Compound, Case, Functional, Remark, "log10 surface mass diffusivity δD [cm³/s], stoichiometric crystal, across [010], 100 °C", "log10 surface mass diffusivity δD [cm³/s], stoichiometric crystal, across [010], 300 °C", "log10 surface mass diffusivity δD [cm³/s], stoichiometric crystal, across [010], 400 °C"
the Si vacancy on Si-terminated C11b WSi2(101), "ideal cut, lowest-energy termination", PBEsol + transition-state theory with r2SCAN vibrations, the same calculation in r2SCAN missed its lab check on pure metals' adatoms; this ideal face wouldn't be stable in equilibrium; may not be converged with the cell's size, -56.9, -39.9, -35.2